Simulation summary

Q: What does DFT-PBEsol give for Mo7Ta (space group I4/mmm)?
A: The average volume per atom is 15.6 Å³/atom.

Q: What does DFT-HSE06 give for AlHgSc2 (space group P4/mmm)?
A: The average volume per atom is 20.5 Å³/atom.